Sr₂MgIn₃ (#69) by r²SCAN+rVV10 (remark: 61% if the elements aren't told apart) → area fraction of the dominant facet family in the Wulff shape 39 %
Sr₄Zn₃Al₃Si₁₇ (#161) by r2SCAN meta-GGA → mass density 3.21 g/cc, energy relative to competing phases 78 meV per atom, cohesive energy per atom 3.94 eV per atom, total DOS at the Fermi energy 0.22 per eV per atom
LaPd₅ (#191), (213̄1) surface by r2SCAN meta-GGA → specific surface energy 1.47 J/m²
BaSrLaAlS₅ (#46) by PBEsol, at the ground state's structure → estimated E_C − E_5d(Ce³⁺) 0.55 eV
Ni₇Pt₄Zn₂In₃N₂ (#123), V(N)⁰ defect by r2SCAN meta-GGA → change in net spin moment caused by a single vacancy 0.00 μ_B
CsBaTaO₄ (#129) by HSE06 hybrid DFT → calculated energy gap 3.57 eV
TlCd₂O₂(BO₃) (#10) by r2SCAN meta-GGA (remark: no self-trapped carrier was found) → E_ST (electron) 0.00 eV
Cs₄Na₃CaSbTe₃ (#11), (001) surface by band alignment in G0W0 (on r²SCAN's bands) → G0W0 ionization potential 3.10 eV, E_vac − E_CBM (G0W0, most stable face) 0.42 eV
D019 Co₃Pt by r2SCAN meta-GGA → mass density 12.87 g/cc, energy relative to competing phases -49 meV per atom, cohesive energy per atom 5.08 eV per atom, total DOS at the Fermi energy 0.49 per eV per atom
Ag₅Hf₂F₁₃ (#12) by r²SCAN+rVV10 → formation enthalpy -2.65 eV per atom
ordered Ta₄Se₃.₅S₃.₅ (#146) by r²SCAN+rVV10 → modulus of rigidity 56 GPa, Young's modulus 136 GPa
TlCu₂Te₂ (#139) by r²SCAN+rVV10 → compression modulus 40 GPa
Cu₄NiGa₃Te₈ (#81) by r2SCAN meta-GGA → maximum local magnetic moment 1.04 μ_B, magnetisation μ_0M 0.00 T, abs((N_↑ − N_↓)/(N_↑ + N_↓)) at E_F 0.00 %, energy change from FM to the most stable non-FM ordering -29 meV per magnetic atom
Li₂Pt₂Hf₂O₉ (#165) by a learned potential, on a structure that the potential relaxed and DFT didn't → volume after relaxation with a machine-learning interatomic potential instead of DFT 11.02 Å³/atom, MLIP formation energy (MLIP-relaxed structure, no DFT relaxation) -2.151 eV per atom, ΔE_MLIP vs. competing phases (MLIP-relaxed, not DFT-relaxed) 149 meV per atom
Nd₆Cu₁₆Al₇ (#225) by r2SCAN meta-GGA → formation enthalpy -0.33 eV per atom
Ti₃Au₃C₂ (#194) by r2SCAN meta-GGA → formation enthalpy -0.69 eV per atom
Hf₆Ta₃Sn₄C₆ (#166), (0001) surface by r2SCAN meta-GGA → specific surface energy 0.64 J/m²
Cs₁₁Be₃Ge₄F₁₃ (#146), (101̄0) surface by r2SCAN meta-GGA (remark: may be polar) → specific surface energy 0.20 J/m²
Ac₂CuO₄ (#57) by r2SCAN meta-GGA → atomic volume 15.2 Å³/atom
Ba₂₃Sr₆CuO₃₀ (#1) by PBE0 → calculated energy gap 3.29 eV
LiNbO3-type PbZnO3 (R3c), (0001) surface by r2SCAN meta-GGA (remark: may be polar) → specific surface energy 1.26 J/m²
Ac₂GaN₃ (#62) by r²SCAN+rVV10 → mass density 9.37 g/cc, energy relative to competing phases 42 meV per atom, cohesive energy per atom 5.36 eV per atom
Co₅Ru₃Al₂ (#123) by r2SCAN meta-GGA → formation enthalpy -0.24 eV per atom
ordered Mg₀.₂₅Zn₀.₇₅O (#221), ion: O, by: vacancy, directions: 3 by HSE06 (on a learned potential's structures, which DFT didn't relax again where its forces were small, with any size correction from that potential's own relaxations, and in HSE06's lattice) (remark: here with no correction for the supercell's size) → V_O diffusion barrier E_mig for transport in all three directions at the HSE06 level 1.78 eV